Computed values

r2SCAN+rVV10 run on 180° wall with an (010) wall plane in the polar o-phase (Pca2_1) of Zr0.75Hf0.25O2, with the tetragonal pattern reversed and the polar layers in register, which is locally Pbca, cations ordered with one Hf in each 12-atom cell (remark: not checked against measurements) finished: domain-wall energy = -26.4 mJ/m², barrier per unit wall area for the whole wall to advance one step, oxygen through the cation plane = 209.6 mJ/m², field that removes the barrier for the whole wall to move at 0 K (with oxygen crossing the cation plane) = 13 MV/cm, change in polarization across the wall, with oxygen crossing the cation plane = 133.5 μC/cm², excess length normal to the domain wall = -3 pm
r2SCAN-D4/SMD//B3LYP-D4 run on H2SO4-assisted hydrolysis of the Si–N bond in the silicon nitride cluster model Si(OH)3-NH2 in aqueous solution, 3 further explicit waters, etchant at 1 mol/L, its parts already together, associative path (remark: this method missed its lab check; ωB97M-V's Si-N barriers are far below those from measured etch rates) finished: free energy of activation ΔG_act (25 °C, max. rise from reactants or any prior minimum, even off-path) = 32.2 kJ/mol, log₁₀(k_TST/s⁻¹) per bond (25 °C, [preassociated etchant] = 1 M) = 7.1
PBEsol run on Mo3Al8 (space group C2/m), vacancy-mediated Mo self-diffusion jump, 3.63 Å jump with fractional vector 0, -1, 0, from the 2a Mo site to an equivalent one, cell with β = 101° (remark: not checked against measurements; not relaxed in its magnetic state; another atom leaves its site on the way) finished: forward hop barrier = 6.88 eV
rev-vdW-DF2 run on adsorbed H atom on RhAl(110) with mixed Al–Rh termination, the most weakly bound atom of an adsorbed layer of 10.6 H atoms/nm² (8 per cell), with the others left on the surface, most stable site finished: smallest of the three hydrogen vibration frequencies in the rigid-lattice approximation = 416 cm-1, middle of three vibrational eigenfrequencies with only the H atom free to move = 585 cm-1, H local vibrational mode (LVM) frequency, highest of three, host frozen = 1763 cm-1
PBEsol run on a 6-atom Ti cluster on bare cubic TaN(100), distorted, lowest flat-lying form (remark: a soft, vacancy-free slab, unlike the real crystal) finished: minimum intra-cluster Ti-Ti bond length = 2.67 angstrom, nearest-neighbor distance to a surface N atom = 1.95 angstrom, overall charge state of the cluster from Bader charge analysis = 3.38 e, Σm_Hirshfeld over the cluster atoms (spin only) = 0.0 μB, metal–support adhesion energy of the whole cluster, with the free cluster held in its adsorbed shape (positive if bound) = 20.06 eV
r2SCAN+rVV10 run on wurtzite-type AlN containing O at 6.25% of anion sites and charge-balancing cation vacancies at 2.08% of cation sites, (0001) film at 0% biaxial strain, Al47N45O3 cell (remark: not checked against measurements) finished: unit-cell dimension a = 3.104 angstrom, lattice constant c = 4.962 angstrom
PBEsol + non-self-consistent spin-orbit coupling on rescaled r2SCAN geometries run on AlRu (space group Pm-3m), freestanding 0.75-nm-thick (100)-oriented thin film, 5 atomic layers, both faces Al-terminated, 300 K, current along [010] (remark: not checked against measurements) finished: Sharvin conductance per width GSh/W at a Fermi-level offset of -0.2 eV = 6.32 G₀/nm, Sharvin conductance per width GSh/W at a Fermi-level offset of -0.1 eV = 5.58 G₀/nm, Sharvin conductance per width GSh/W at a Fermi-level offset of +0.1 eV = 4.60 G₀/nm, Sharvin conductance per width GSh/W at a Fermi-level offset of +0.2 eV = 4.37 G₀/nm
detailed balance with unit sticking on optB88-vdW//rev-vdW-DF2 run on Hhfac adsorbed on Al-terminated θ-CuAl2(001), Hhfac: hexafluoroacetylacetone (enol) (remark: the same calculation in rev-vdW-DF2 missed its lab check on binding energies) finished: desorption rate constant at 200 °C, log10(k/s⁻¹) = -15.4, desorption rate constant at 300 °C, log10(k/s⁻¹) = -9.3, desorption rate constant at 400 °C, log10(k/s⁻¹) = -5.1
DD-RSH-CAM run on 4H-SiC (space group P6_3mc), beryllium on the silicon site (BeSi), on the 2b site with 4 C neighbours at a mean 1.89 Å (remark: this charge state isn't settled) finished: nearest-neighbour Be–C distance, charge state 0 = 1.77 angstrom, off-centre displacement of the Be atom at charge 0 = 0.34 angstrom, nearest-neighbour Be–C distance, charge state -1 = 1.81 angstrom, off-centre displacement of the Be atom at charge -1 = 0.26 angstrom
HSE06-D3(BJ)//r2SCAN+rVV10 run on amorphous SiO2 with 4.1 OH per 100 Å² of surface, reaction O-H* + Mo(C6H6)2 → O-Mo(C6H6)(C6H6·H)*, 1.45 nm² cell (remark: r2SCAN+rVV10 missed its lab check on barriers; a lower path may exist; a structure isn't fully relaxed; one patch of a glass that a learned potential made; the slab has a lower form) finished: TS energy relative to separated reactants = 0.15 eV
r2SCAN with semicore states run on amorphous In-Ga-Zn-O (In:Ga:Zn = 2:3:1), O atom (bonded to 2 In and 2 Ga at 1.84 to 2.53 Å), defect-free, quenched sample 1 (remark: such values missed their lab check; a learned potential made the glass) finished: C_Q (e²qQ/h) of ¹⁷O = 3.89 MHz
HSE06 run on bixbyite In2O3 (space group Ia-3), Zn on In's site, C2-symmetric In site, charge -1 finished: on-site force constant of Zn along the softest direction = 4.8 eV/Å², on-site force constant of Zn along the intermediate principal axis = 7.2 eV/Å², on-site spring constant k_max of zinc in the direction of greatest stiffness = 8.2 eV/Å²
r2SCAN run on amorphous In-Zn oxide (In:Zn = 1:5), O atom (bonded to 1 In and 3 Zn; 2.68 Å from the defect) at interstitial H (charge +1; as a hydroxyl; nearest metals Zn at 2.4 Å, Zn at 2.5 Å, Zn at 2.6 Å, Zn at 2.6 Å and Zn at 2.7 Å) (remark: such values missed their lab check; a learned potential made the glass; includes a lasting rearrangement of the glass) finished: C_Q (e²qQ/h) of ¹⁷O = 4.31 MHz, electric field gradient asymmetry parameter = 0.47
PBEsol ΔSCF on r2SCAN+rVV10 geometries run on (111) face of silicon whose topmost atoms each carry a single chlorine atom, surface Cl atom (bonded to Al of the adsorbate; 3.0 Å above the adsorbate-free surface's top heavy atom) beside reacted AlMe3 (split into C2H6AlCl (with Cl from the slab, with no bond to the surface) and CH3 (on Si)), coverage 0.87 per nm² (remark: its lab check passed, but had no case like this; other products may be lower) finished: Cl 2p3/2 binding energy (referenced to the vacuum level of the adsorbate-free surface, calibrated to one measured line) = 204.19 eV
optB88-vdW//r2SCAN+rVV10 run on clean (111) facet of Ir, tricarbonyl(trimethylenemethane)ruthenium adsorbed, 1.02 nm² cell (remark: not checked against measurements; the adsorbed molecule has a nearly broken bond) finished: ΔE_ads for the molecularly adsorbed state (negative = stable) = -2.95 eV
PBEsol ΔSCF on r2SCAN+rVV10 geometries run on Ru(0001) fully covered with fcc-site H, C atom (in C10H31N5Ta, which has no bond to the surface; bonded to 3 H and N; one of 10 alike) of reacted Ta(NMe2)5 (turned into C10H31N5Ta (with H from the slab, with no bond to the surface)), coverage 0.99 per nm² (remark: its lab check passed, but had no case like this; other products may be lower; the hole is probably overscreened in this small cell; a charge-transfer final state, so the main line may lie higher) finished: C 1s core-level binding energy relative to EF (calibrated against one experimental peak) = 286.52 eV